Sc2CoRu5B2 (P4/mbm), 99Ru Mössbauer spectrum; DFT-r2SCAN; mean IS (vs. metallic Ru) -0.15 mm/s
LaYSi (lanthanum yttrium silicide) (P4/nmm); DFT-r2SCAN; ε″ (interband, 0.5 eV) 23; ε″ (interband, 0.75 eV) 18; ε″ (interband, 1 eV) 17; ε″ (interband, 1.25 eV) 16; ε″ (interband, 1.5 eV) 12; ε″ (interband, 2 eV) 20
Mo2Ni3Pt4 intermetallic (C2/m); DFT-r2SCAN; intraband plasma frequency 3.43 eV; rms electron group velocity at E_F 3.22 ×10⁵ m/s; ρ_0λ product 15.3 ×10⁻¹⁶ Ω m²; lowest Drude plasma frequency 2.57 eV; maximum plasma frequency 3.81 eV; ρ × λ (best axis) 12.6 ×10⁻¹⁶ Ω m²
CsOsIrP2 (cesium osmium iridium phosphide) (I-4m2); DFT-HSE06; calculated bandgap energy 0.0 eV
Sc3HfNi2 (Pmc21); DFT-r2SCAN; ε″ (interband, 0.5 eV) 55; ε″ (interband, 0.75 eV) 32; ε″ (interband, 1 eV) 23; ε″ (interband, 1.25 eV) 21; ε″ (interband, 1.5 eV) 21; ε″ (interband, 2 eV) 19
Na2TlCdF8 (sodium thallium cadmium fluoride) (Pmmm); DFT-HSE06; calculated bandgap energy 0.0 eV
TlInBi intermetallic (P-6m2); r2SCAN+rVV10; optical dielectric constant (real part, 633 nm) -9.8; imaginary permittivity ε″ at 633 nm 18
MgV3O6 (magnesium vanadium oxide) (P1); r2SCAN+U; elastic shear modulus 63.1 GPa; Young's modulus E 157 GPa; Poisson ratio 0.25; calculated density 4.05 g/cm³; bulk modulus (K) 72.3 GPa; universal anisotropy index A^U 2.5
Ba2CuGa2 intermetallic (C2/m); DFT-r2SCAN; barium 5p occupation number per atom 5.9; DOS-weighted average of E − E_F over occupied Ba 5p states -13.92 eV; copper 3d occupation number per atom 9.8; DOS-weighted average of E − E_F over occupied Cu 3d states -2.72 eV; gallium 4s occupation number per atom 1.5; DOS-weighted average of E − E_F over occupied Ga 4s states -5.92 eV
TlBiW2O8 (thallium bismuth tungsten oxide) (C2/c); DFT-r2SCAN; VB1–VB2 splitting 0.37 eV
Y6Ge2PSe3 (C2/m); DFT-r2SCAN; intraband plasma frequency 3.13 eV; rms electron group velocity at E_F 7.16 ×10⁵ m/s; ρ_0λ product 37.1 ×10⁻¹⁶ Ω m²; lowest Drude plasma frequency 2.65 eV; maximum plasma frequency 3.46 eV; ρ × λ (best axis) 31.6 ×10⁻¹⁶ Ω m²
La2Ni3GaSi4 (lanthanum nickel gallium silicide) (P-4m2); DFT-r2SCAN; elastic shear modulus 68.1 GPa; Young's modulus E 172 GPa; Poisson ratio 0.27; calculated density 6.37 g/cm³; bulk modulus (K) 123 GPa; universal anisotropy index A^U 0.32